Crystal & Space group & Case & Theory & Remark & Result \\
\hline
V4SiSb2 & I4/mcm & - & WC & - & density of states N(E) averaged over approximately EF ± 0.4 eV 0.878 states/eV per atom \\
SrFe2In3 & Cmcm & Cd substituting for In (8-fold site), 1 in 12 & r2SCAN+rVV10 & not the ground state & density of states N(E) averaged over approximately EF ± 0.4 eV 0.606 states/eV per atom; degree of spin polarisation around EF -38.25 %; total spin magnetic moment of the cell 21.57 μ_B; largest local magnetic moment (spin contribution) 2.894 μ_B \\